Computed values

Formula, Symmetry, System, Functional, Remark, Result
"freestanding Hf0.5Zr0.5O2 membrane with (010) faces and 6 cation layers, derived from the monoclinic P21/c polymorph", -, "interleaved Hf and Zr planes, top and bottom surfaces each with 1 HF adsorbed per 27 Å² cell", r2SCAN+rVV10, not checked against measurements, "surface stress f_xx (x along the 5.11 Å cell edge, tensile > 0) 0.82 N/m; surface stress perpendicular to the 5.11 Å cell edge (tensile positive) 1.69 N/m; absolute in-plane shear surface stress parallel to the 5.11 Å cell edge 1.53 N/m"
monoclinic HfO2(001) slab supported on non-crystalline SiO2, -, O atom (bonded to 3 Hf at 2.04 to 2.13 Å; 2.6 Å from the defect's centre; 4.5 Å into the monoclinic HfO2 from the interface) at interstitial H (charge -1; 4.5 Å into the monoclinic HfO2 from the interface) in a stack, HSE06, one small model of the interface, q_IAO(O) in the ground state -0.75 e
"Al–Te pair (neutral atoms, isolated)", -, "lowest state identified, atoms colliding head-on, vs. initial relative kinetic energy", scalar-relativistic PBE0, not checked against measurements, r_min(E = 1000 eV) 0.545 Å; r_min(E = 3000 eV) 0.3665 Å
"gallium zinc oxide (amorphous, 5 Ga per 1 Zn)", -, "O atom (bonded to 2 Ga and 1 Zn; 2.63 Å from the defect) at an O vacancy holding one H (charge -1; as H on metal; the missing O was bonded to 3 Ga; nearest metals Ga at 1.6 Å, Ga at 1.8 Å, Ga at 2.1 Å, Ga at 3.4 Å and Ga at 3.4 Å)", HSE06 on r2SCAN geometries, "such values missed their lab check; a learned potential made the glass; metals trap two of the electrons, and in HSE06 such forms are almost never as stable as charge +1", C_Q(¹⁷O) 4.57 MHz
the gas-phase ion-pair formation e⁻ + Ta(O)Me3 → TaMe3⁺ + O⁻ + e⁻, -, -, CCSD(T)//ωB97X-D3(BJ), not checked against measurements, 0 K thermochemical threshold energy 13.61 eV
amorphous SiC:H with a hydrogen content of 42 at.% (simulation cell Si40C44H60), -, one CO2 molecule, transition-state theory on PBE0-D3(BJ) on r2SCAN+rVV10 geometries, "not checked against measurements; the glass is a bond-switching model; for the intact gas, which may also react with the glass; uncertain by an order of magnitude or more; a real film may be far more permeable; in some cells the barrier is only a lower bound for its path", "log₁₀[P/(mol m⁻¹ s⁻¹ Pa⁻¹)] for the dilute gas at 25 °C, 5-cell median -44.4; log₁₀[P/(mol m⁻¹ s⁻¹ Pa⁻¹)] for the dilute gas at 200 °C, 5-cell median -33.9; log₁₀[P/(mol m⁻¹ s⁻¹ Pa⁻¹)] for the dilute gas at 400 °C, 5-cell median -28.5"
fluorite-type cobalt disilicide, "Fm-3m, #225", "diffusion of Co-site Zr via Co vacancies, path: the lowest for long-range travel", RPBE, not checked against measurements, migration energy ΔE_m 2.10 eV
"the a fault with a vector of about [0.32 -0.5 0.18], which began as the Al-rich antiphase boundary on (1 0 1) with displacement vector 1/2[1 -1 0] in L12 Al3Sc", -, -, r2SCAN + Landauer transport, this method missed its lab check on pure metals' clean boundaries; it slid to another displacement vector as it relaxed, RA 0.755 fΩ m²; mean probability of electron backscattering at the interface 30.2 %; G/A (Landauer) 0.3998 ×10¹⁵ S/m²
underdense amorphous InGaZnO4 of density 5.53 g/cm³, -, "Ga atom (bonded to 4 O; 3.95 Å from the defect) at interstitial H (charge -1; as H on metal; nearest metals Zn at 1.8 Å, In at 1.9 Å, Zn at 2.5 Å, Ga at 2.8 Å and In at 3.1 Å)", LAK on r2SCAN geometries, such values missed their lab check; a learned potential made the glass; usually not the lowest form at this charge, C_Q(⁷¹Ga) -12.0 MHz
gas-phase reaction Co(Me-amd)2 → Co(Me-amd) + Me-amd, -, "Me-amd: N,N'-dimethylacetamidinate", a collision-limit estimate on ωB97M(2)//PBE0-D3(BJ) with Lindemann falloff, not checked against measurements; a ground state's spin is unsure, upper-limit log10 k (k in s⁻¹) at 300 °C with 100 Pa of N2 as bath gas -16.0
Si substituting for Ni at the (110) twin boundary in MnP-type NiSi, -, "substituting on the most open Ni site, one antisite atom per 0.68 nm²", r2SCAN, not checked against measurements, segregation energy relative to a substitutional site in bulk NiSi (negative = favorable segregation) -0.44 eV
copper dialuminide, "I4/mcm, #140", "diffusion of interstitial O, along the [001] axis of maximum diffusivity", r2SCAN+rVV10 + harmonic transition-state theory on rescaled r2SCAN geometries and vibrations, not checked against measurements, log10 of the diffusion coefficient in m²/s at 100 °C -24.9; log10 of the diffusion coefficient in m²/s at 400 °C -16.4; log10 of the diffusion coefficient in m²/s at 800 °C -12.5; activation energy for diffusion from the Arrhenius slope at 400 °C 1.40 eV; common logarithm of the diffusion frequency factor D₀ in m²/s at 400 °C -6.0
baddeleyite (zirconia), -, "H_{i} defect, minimum-energy geometry along the jump path", HSE06, a rival form or path lies close; not checked against measurements, "relaxation volume in charge state +1 with the Fermi level at the valence band maximum 0.9 Å3; relaxation volume at charge +1, Fermi level at the bottom of the conduction band 0.3 Å3"
ruthenium aluminide, "Pm-3m, #221", "random distribution of Al on the Ru sublattice, 6% of Ru sites, equivalent to 2.8 per 100 total lattice sites", LDA on PBEsol geometries, -, "electronic density of states at the Fermi energy, N(E_F) 0.71 states/(eV atom)"
borophosphosilicate glass with three B and two P to 14 Si (modelled as Si28B6P4O75), -, "reaction P=O + HF → P(F)-OH of one molecule with one P=O bond, at one 1.45 Å bond picked as typical, with the attacked P bonded to O at 1.45, O at 1.54, O at 1.57 and O at 1.60 Å, and the double bond's O to 1 P", r2SCAN+rVV10, the glass is a bond-switching model; other bonds change too; the highest of 2 saddles, "zero-point energy (ZPE) contribution to the transition state energy, referenced to the isolated molecule and the empty glass 0.02 eV"
the reaction Ti(CH2)(CH3)* → Ti(CH3)* + CH2* on N/Ti-terminated TiN(100), -, -, harmonic transition-state theory on rev-vdW-DF2, this method missed its lab check on barriers, "log₁₀ of the forward rate constant k_f (s⁻¹) at 200 °C -8.1; log₁₀ of the forward rate constant k_f (s⁻¹) at 300 °C -4.5; log₁₀ of the forward rate constant k_f (s⁻¹) at 400 °C -1.9; log10 of the site-normalized backward rate constant in s⁻¹ at unit coverages, 300 °C 12.2"
electron-impact ion-pair formation from gas-phase FeF2(CO) giving FeF(CO)⁺ and F⁻, -, -, PBE0-D3(BJ)//ωB97X-D3(BJ), not checked against measurements, 0 K thermochemical threshold energy 9.50 eV
amorphous In2O3, -, "In atom (bonded to 5 O; to 6 O without the defect; 2.47 Å from the defect) at an O vacancy holding one H (charge -1; as H on metal; the missing O was bonded to 3 In; nearest metals In at 2.1 Å, In at 2.4 Å, In at 2.5 Å, In at 3.2 Å and In at 3.6 Å)", r2SCAN, "such values missed their lab check, which had only other elements; a learned potential made the glass; it may ionize in a larger cell; metals trap two of the electrons, and in HSE06 such forms are almost never as stable as charge +1; includes a lasting rearrangement of the glass; the sign means little, as η is near 1", QCC C_Q for In-115 -233 MHz; electric field gradient asymmetry parameter 0.95
intermetallic Li2IrIn, "F-43m, #216", after r2SCAN structural relaxation, HSE06 + Boltzmann transport with a constant relaxation time, the same calculation in r2SCAN missed its lab check on Hall coefficients for a constant mean free path; the mean Hall coefficient's sign depends on the scattering that is assumed, low-field ordinary Hall constant at 295 K (positive if hole-like) 0.511 ×10⁻¹⁰ m³/C
β-Si3N4(0001) with 6.0 Si-H and 6.0 NH per nm², -, -, HSE06 ΔSCF on r2SCAN+rVV10 geometries, "its lab check passed, but had no case like this", "Si 2p3/2 binding energy (interior line, about 3 Å deep, referenced to the vacuum level, calibrated to one measured line) 105.61 eV; N 1s binding energy (interior line, about 3 Å deep, referenced to the vacuum level, calibrated to one measured line) 401.49 eV"
"indium zinc oxide (amorphous, 5 In per 1 Zn)", -, "In atom (with a share of the trapped electrons; neighbours O at 2.16, 2.22, 2.26, 2.26 and 2.34 Å; nearest metal Zn at 3.12 Å; 5.85 Å from the defect) at interstitial H (charge -1; as a hydroxyl; nearest metals In at 2.6 Å, In at 2.7 Å, In at 2.8 Å, In at 2.9 Å and In at 2.9 Å)", r2SCAN, "such values missed their lab check, which had only other elements; a learned potential made the glass; it may ionize in a larger cell; metals trap two of the electrons, and in HSE06 such forms are almost never as stable as charge +1; includes a lasting rearrangement of the glass", QCC C_Q for In-115 -109 MHz; electric field gradient asymmetry parameter 0.56
excess chlorine atom in a-Ru50Ta50, -, "in one cell, at the most stable site, with nearby atoms Ta 2.41, Ta 2.45, Ru 2.48, Ta 2.53, Ta 2.57, Ta 2.66 Å away", r2SCAN, a learned potential made the glass, QTAIM charge on Cl -0.97 e; approximate partial volume of Cl 15.9 Å3; max. displacement u_max of the host atoms (reached by Ta) 1.22 Å
gas-phase ligand-exchange reaction Zn(CH3)2 + SiH2Cl2 → Zn(CH3)Cl + SiH2ClCH3, -, -, CCSD(T)//ωB97X-D3(BJ), not checked against measurements, enthalpy change of the reaction at 298 K -68.1 kJ mol⁻¹
fluorinated anatase TiO2(101) at 10.3 F/nm², -, "reaction Ti(hfac)3* + F* → Ti vacancy + TiF(hfac)3(g) at a top Ti atom (originally bonded to 4 O and 2 F), surface area of 1.16 nm² per cell", HSE06-D3(BJ)//r2SCAN+rVV10, not checked against measurements; a state may be metastable; crowded by its periodic images; the last uptake includes an O atom's return to its site, energy change on desorption of the etch product 2.37 eV